Computed values

| Compound | Space group | Case | Functional | Remark | Result | experiment |
|---|---|---|---|---|---|---|
| galena (PbS) | Fm-3m | (110) surface, 10.6 Å film | PW91 | - | ionization energy 4.38 eV | PbS (Fm-3m): ionisation energy = 5 eV (photoemission threshold) |
| W4TeSe7 | - | sheet | GGA-PBE | doubtful | electron affinity 3.32 eV | - |